Crystal  Symmetry  System  Theory  Remark  Result
Ti3Mo  I4/mmm  -  DFT-PBEsol  -  mean Fermi velocity ⟨v_F⟩ 2.289 10⁵ m/s; total energy with respect to the Immm structure 114.2 meV/atom
CeLi2In  Fm-3m  -  DFT-PBEsol  -  mean Fermi velocity ⟨v_F⟩ 0.439 10⁵ m/s; spin polarisation of the electronic states near the Fermi level 90.08 %; largest atomic spin magnetic moment 0.754 Bohr magnetons
Cu3Au-type Ni3Sn  -  ε_[001] = -1.2%, uniaxial  MS-B86bl  -  mean Fermi velocity ⟨v_F⟩ 1.488 10⁵ m/s; strain energy 0.817 meV/atom; uniaxial tensile stress (negative in compression) -1.663 GPa
B11 TiAg  P4/nmm  -  DFT-HSE06  doubtful  mean Fermi velocity ⟨v_F⟩ 5.516 10⁵ m/s
Ni2AuZn  I4/mmm  (001)-plane biaxial strain: -2.25%, cell clamped out of plane  DFT-r2SCAN  -  mean Fermi velocity ⟨v_F⟩ 3.344 10⁵ m/s; mean in-plane stress σ_∥ (positive = tensile) -9.304 GPa
BaPbAsCl  Pmm2  -  DFT-r2SCAN  doubtful  mean Fermi velocity ⟨v_F⟩ 3.264 10⁵ m/s
In2Ge  Fm-3m  -  WC  -  mean Fermi velocity ⟨v_F⟩ 9.069 10⁵ m/s
Au2SnSb  P-6m2  -  vdW-DF2  doubtful  mean Fermi velocity ⟨v_F⟩ 6.824 10⁵ m/s
La2AgHg  Fm-3m  -  DFT-PBEsol  -  mean Fermi velocity ⟨v_F⟩ 3.771 10⁵ m/s; polycrystalline shear modulus in the Voigt-Reuss-Hill approximation 13.18 GPa; aggregate Young's modulus Y (VRH) 36.76 GPa; second-order elastic constant C11 64.63 GPa; second-order elastic constant C12 54.70 GPa; second-order elastic constant C44 24.73 GPa
L12 PtCu3  -  ε_[110] = -1.5%, uniaxial  r2SCAN+SOC  doubtful  mean Fermi velocity ⟨v_F⟩ 5.153 10⁵ m/s
HfN  P6_3/mmc  input structure in space group P63/mmc  SOGGA11  doubtful  mean Fermi velocity ⟨v_F⟩ 5.057 10⁵ m/s
WCo2Ni  P4/mmm  ε_[001] = +2.4%, uniaxial  DFT-PBEsol  -  mean Fermi velocity ⟨v_F⟩ 2.395 10⁵ m/s; strain energy 5.588 meV/atom; uniaxial tensile stress (negative in compression) 6.653 GPa
LiTaPt2  P4/mmm  -  WC  doubtful  mean Fermi velocity ⟨v_F⟩ 5.883 10⁵ m/s
hcp Ta  P63/mmc  -  WC  doubtful  mean Fermi velocity ⟨v_F⟩ 4.627 10⁵ m/s
Ni3Ga  I4/mmm  ε_[110] = +1.5%, uniaxial  AM05  -  mean Fermi velocity ⟨v_F⟩ 1.866 10⁵ m/s
LaYMgAl  P4mm  using the LaYAgAl cell parameters  SCAN  doubtful  mean Fermi velocity ⟨v_F⟩ 2.472 10⁵ m/s
RuIr  P-3m1  -  DFT-r2SCAN  -  mean Fermi velocity ⟨v_F⟩ 5.378 10⁵ m/s
AgInTe2  P3m1  -  WC  -  mean Fermi velocity ⟨v_F⟩ 2.882 10⁵ m/s
TiMoRu2  P4/mmm  +1.6% isotropic strain within the (100) plane  TPSS  -  mean Fermi velocity ⟨v_F⟩ 4.285 10⁵ m/s
hcp Mn  -  at 10 GPa, starting from hcp  DFT-PBEsol  doubtful  mean Fermi velocity ⟨v_F⟩ 3.075 10⁵ m/s
Y2IrZn  P4/mmm  -  DFT-r2SCAN  doubtful  mean Fermi velocity ⟨v_F⟩ 5.571 10⁵ m/s
SiPd2  I4/mmm  strained +1.12% in shear between [100] and [001]  SCAN  doubtful  mean Fermi velocity ⟨v_F⟩ 8.268 10⁵ m/s
L12 FePd3  Pm-3m  5 GPa  DFT-r2SCAN  doubtful  mean Fermi velocity ⟨v_F⟩ 3.790 10⁵ m/s